Q: What does r2SCAN+rVV10 give for rhombohedral CaLaBiTe in R3m?
A: The splitting of the top two valence bands is 0.00 eV.

Task: estimate the r2SCAN shifted to the HSE06 gap result for trigonal Ba₃NpZr₂O₉ in P3̄m1.
Answer: absorption threshold for vertical transitions at α = 1 μm⁻¹ 3.50 eV, theoretical optical absorption onset relative to Eg 0.14 eV, absorption threshold for vertical transitions at α = 10 μm⁻¹ 6.14 eV, absorption coefficient at 589 nm from direct transitions 0.00 per μm and ideal solar cell efficiency for a 0.5 μm thick absorber with direct absorption only 1.4 %

Q: What does DFT-r2SCAN give for rhombohedral Sc₈CAs₃S₃ in R3̄m?
A: The average Sc Bader charge is 1.60 e, the average C Bader charge is -2.30 e, the average As Bader charge is -1.86 e and the average S Bader charge is -1.64 e.

Q: What does DFT-r2SCAN give for tetragonal Sc₂ZrAl₅ in I4/mmm?
A: The mean combined spin moment of each Sc atom and the polarization it induces is 0.31 μB.

Q: What does DFT-r2SCAN give for WMo5 in C2/m?
A: The ε′(633 nm) is 3.8 and the optical dielectric constant (imaginary part, 633 nm) is 31.

Task: estimate the DFT-r2SCAN result for rhombohedral KBa₃NbO₆ in R3̄c.
Answer: average Bader volume of K 17.8 Å³, average Bader volume of Ba 24.6 Å³, average Bader volume of Nb 9.0 Å³ and average Bader volume of O 15.1 Å³

Q: What does DFT-r2SCAN give for tetragonal Sc₃Mg in P4/mmm?
A: The absorption cross section per unit volume of a small sphere in water from 400 to 700 nm is 23 μm²/μm³ and the absorption cross section per unit volume of a small sphere in water from 700 to 1350 nm is 6.7 μm²/μm³.

Task: estimate the r2SCAN+rVV10 result for Ba2Bi3 in Immm.
Answer: average Ba Bader charge 1.25 e and average Bi Bader charge -0.83 e

Q: What does r2SCAN shifted to the HSE06 gap give for RaZn2O3 in I4/mmm?
A: The ordinary refractive index at 589 nm is 2.09 and the nc(589 nm) is 2.07.

Task: estimate the DFT-r2SCAN result for Lu3HgN in Pm-3m.
Answer: density of states at the Fermi level with spin-orbit coupling 0.11 per eV per atom

Q: What does DFT-r2SCAN give for orthorhombic Ca₄NiZn₃ in Pmm2?
A: The bare plasma frequency ωpl is 4.03 eV, the Fermi-surface rms average of vF is 4.65 ×10⁵ m/s, the ρλ is 15.6 ×10⁻¹⁶ Ω m², the lowest Drude plasma frequency is 2.92 eV, the maximum plasma energy ħω_p is 4.95 eV and the ρ × λ (best axis) is 10.6 ×10⁻¹⁶ Ω m².

Q: What does DFT-r2SCAN give for tetragonal YPtAl₅ in P4/mmm?
A: The Y 4d PDOS at EF (states/eV/Y atom) is 0.44, the Pt 5d PDOS at EF (states/eV/Pt atom) is 0.15 and the Al 3p PDOS at EF (states/eV/Al atom) is 0.23.

Task: estimate the r2SCAN+rVV10 shifted to the HSE06 gap result for orthorhombic SrSn₂Te₃ in Pmc2₁.
Answer: n(0) 3.80, ion-clamped dielectric constant 14.4, RI at 589 nm 4.66, long-wavelength Δn 0.216, Δn at 589 nm 0.670 and absorption threshold for vertical transitions at α = 1 μm⁻¹ 1.25 eV

Task: estimate the r2SCAN+rVV10 result for monoclinic Cs₃HoEr₂Te₆ in C2/m.
Answer: enthalpy of formation -1.65 eV per atom

Q: What does DFT-r2SCAN give for Sc2NiCu in P4/mmm?
A: The λ at the reflectance dip is 570 nm and the minimum reflectance of the dip is 32 %.

Q: What does r2SCAN+U give for NaCoF4 in P21/c?
A: The maximum integrated spin magnetization within an atomic sphere is 3.08 μB, the splitting between spin-up and spin-down bands averaged over the top 1 eV of filled states is 0.016 eV, the average spin splitting in the lowest 1 eV of unoccupied states is 0.004 eV and the stabilization energy of the best altermagnetic state over the best competing magnetic state is -0.1 meV per magnetic atom.

Task: estimate the DFT-r2SCAN result for monoclinic SrIrGa in C2/m.
Answer: bare intraband plasma frequency ħω_p 3.74 eV, lowest principal unscreened plasma frequency 2.26 eV, energy of the lowest plasmon mode 12.33 eV, solar absorptivity of the opaque material 50 %, visible light transmittance of a 10 nm film 29 % and width of the hyperbolic frequency range 0.00 eV

Task: estimate the DFT-r2SCAN result for monoclinic Pt₈Al₂Ge in C2/m.
Answer: bare intraband plasma frequency ħω_p 3.65 eV, lowest principal unscreened plasma frequency 3.00 eV, energy of the lowest plasmon mode 18.26 eV, localized surface plasmon resonance quality factor −ε1/ε2 at 633 nm 0.23, solar absorptivity of the opaque material 38 % and visible light transmittance of a 10 nm film 23 %

Task: estimate the r2SCAN+U result for Ni2PdF6 in P-31m.
Answer: Ni 3d orbital occupancy per atom 8.1, centre of gravity of the occupied Ni 3d states with respect to the top of the valence band -2.33 eV, Pd 4d orbital occupancy per atom 8.3, centre of gravity of the occupied Pd 4d states with respect to the top of the valence band -1.37 eV, F 2p orbital occupancy per atom 5.7 and centre of gravity of the occupied F 2p states with respect to the top of the valence band -3.90 eV

Task: estimate the DFT-r2SCAN result for LaAgAuSi2 in I-4m2.
Answer: bare plasma frequency ωpl 4.53 eV, Fermi-surface rms average of vF 7.63 ×10⁵ m/s, ρλ 19.0 ×10⁻¹⁶ Ω m², lowest Drude plasma frequency 4.41 eV, maximum plasma energy ħω_p 4.59 eV and ρ × λ (best axis) 17.5 ×10⁻¹⁶ Ω m²

Task: estimate the DFT-r2SCAN result for orthorhombic Ho₂CrS₄ in Pca2₁.
Answer: me* along b 0.34 mₑ, electron effective mass along a 1.1 mₑ and electron effective mass along [001] 1.2 mₑ

Task: estimate the DFT-r2SCAN result for rhombohedral Rh₄Zn₃Ge in R3̄m.
Answer: reflectance at a wavelength of 450 nm 51 %, reflectance at a wavelength of 550 nm 51 %, reflectance at a wavelength of 633 nm 49 % and reflectance at a wavelength of 650 nm 49 %

Q: What does r2SCAN+rVV10 give for triclinic Pb(HF)₂(AsF₆)₂ in P1̄?
A: The hole effective mass mh* at 9° to the [11̄0] axis is 4.3 mₑ, the hole effective mass mh* at 15° to the [111] axis is 29 mₑ and the hole effective mass mh* at 18° to the [111̄] axis is 40 mₑ.

Task: estimate the DFT-r2SCAN result for monoclinic Y₆Ga₂O in P2₁/c.
Answer: principal component of the electric field gradient at the gallium site 3.16 ×10²¹ V/m², η of the EFG at Ga 0.58, magnitude of e²qQ/h at the Ga site 13.1 MHz, highest zero-field quadrupole resonance frequency of the Ga nuclei 6.88 MHz, principal component of the electric field gradient at the oxygen site 1.26 ×10²¹ V/m² and η of the EFG at O 0.57

Task: estimate the DFT-r2SCAN result for orthorhombic Ca₂Cu₂In in Immm.
Answer: first-neighbor distance r(Cu–Cu) 2.47 Å, shortest Cu–In distance 2.72 Å and shortest Ca–Cu distance 3.08 Å

Q: What does DFT-r2SCAN give for tetragonal Y₃In₄Ge in I4/mcm?
A: The ε′(633 nm) is -2.9 and the optical dielectric constant (imaginary part, 633 nm) is 19.

Q: What does r2SCAN+rVV10 give for ethanol (C₂H₆O) in Pc?
A: The C11 is 17.8 GPa, the C12 is 9.4 GPa, the C13 is 7.6 GPa, the C22 is 14.6 GPa, the C23 is 6.4 GPa and the C33 is 23.5 GPa.

Q: What does DFT-r2SCAN give for orthorhombic Co₃Ir in Pmm2?
A: The bare intraband plasma frequency ħω_p is 5.58 eV, the lowest principal unscreened plasma frequency is 5.12 eV, the energy of the lowest plasmon mode is 20.91 eV, the localized surface plasmon resonance quality factor −ε1/ε2 at 633 nm is 0.24, the solar absorptivity of the opaque material is 32 % and the visible light transmittance of a 10 nm film is 12 %.

Q: What does DFT-r2SCAN give for ZrTi2Co2 in Cmc21?
A: The Zr 4d PDOS at EF (states/eV/Zr atom) is 0.96, the Ti 3d PDOS at EF (states/eV/Ti atom) is 0.73 and the Co 3d PDOS at EF (states/eV/Co atom) is 0.54.

Q: What does r2SCAN+U give for SrFeNpO5 in C2/c?
A: The site-projected magnetic moment of Fe is 3.29 μB and the site-projected magnetic moment of Np is 1.06 μB.

Q: What does DFT-r2SCAN give for cubic YPt₄Ge₁₂ in Im3̄?
A: The bare plasma frequency ωpl is 3.60 eV, the Fermi-surface rms average of vF is 4.08 ×10⁵ m/s and the ρλ is 17.8 ×10⁻¹⁶ Ω m².

Task: estimate the DFT-r2SCAN result for monoclinic Rb₂CdPd₃F₁₂ in C2/m.
Answer: maximum integrated spin magnetization within an atomic sphere 0.94 μB